DFT results

Formula	Space group	Case	lab value	Theory	Result
RbAuZn$_{2}$	R3m, #160	-	-	DFT-r2SCAN	total magnetic moment per atom 0.00 Bohr magnetons per atom
Al$_{2}$BiP	I$\bar{4}$2d, #122	-	-	r2SCAN+rVV10	bulk modulus B$_{0}$ 66 GPa
Ag$_{2}$HgGeTe$_{4}$	I$\bar{4}$, #82	-	-	r2SCAN+rVV10	ΔH$_{f}$ -0.09 eV per atom
thulium	Fm$\bar{3}$m, #225	-	Tm (P63/mmc): bulk modulus 45 GPa (293 K, adiabatic)	r2SCAN, Reuss's bound at 300 K	bulk modulus in the Reuss approximation at T = 300 K from the r2SCAN meta-GGA 39.4 GPa
Cd2SbAs	Pca21	temperature: 600, carriers: electrons, doping: 19	-	phonons at Γ and the response to a field (r2SCAN+rVV10)	static relative permittivity supplied to AMSET 29.1; effective polar-optical-phonon (POP) energy 11 meV
Ag$_{6}$Cd$_{3}$Sb$_{4}$Se$_{9}$S$_{3}$	R3, #146	temperature: 300	-	Boltzmann equation in the hybrid HSE06	orientationally averaged κ$_{ph}$ at T = 300 K from the BTE with HSE06 force constants 0.55 W/(m K); HSE06 Boltzmann-transport lattice thermal conductivity κ$_{l}$ along the poorest-conducting direction at 300 K 0.54 W/(m K); max/min LTC anisotropy at 300 K (DFT-HSE06 + BTE) 1.02; avg. phonon linewidth/frequency (300 K, BTE, HSE06) 6.12 %; wave-like tunneling fraction of κ$_{L}$ at 300 K from the Boltzmann transport equation with HSE06 24.37 %
gallium monoiodide	Cmcm, #63	-	-	rev-vdW-DF2	total magnetic moment per atom 0.00 Bohr magnetons per atom
Ga2Se5	P21212	-	-	r2SCAN+rVV10	mean atomic volume 25.5 Å³ per atom